DFT-PBE predicts that scheelite-type BaWO4 (space group I41/a) has a cell volume per atom of 17.5 A^3/atom.
r2SCAN+rVV10 predicts that Cr₃B₄(100) (space group Immm) (4.4 Å thick) (remark: doubtful) has a density of states N(E) averaged over approximately E_F ± 0.2 eV of 0.753 states/eV per atom.